First-principles data

Task: estimate the HSE06 on r2SCAN geometries result for a Zn atom (bonded to 3 O; 2.90 Å from the defect) at interstitial H (charge -1; as a hydroxyl; nearest metals Zn at 2.4 Å, Zn at 2.5 Å, Zn at 2.5 Å, Zn at 2.6 Å and Ga at 2.8 Å) in a-Ga-Zn-O (cation ratio Ga:Zn = 1:5) (remark: such values missed their lab check; a learned potential made the glass; metals trap two of the electrons, and in HSE06 such forms are almost never as stable as charge +1; includes a lasting rearrangement of the glass).
Answer: quadrupole coupling C_Q of ⁶⁷Zn 54.3 MHz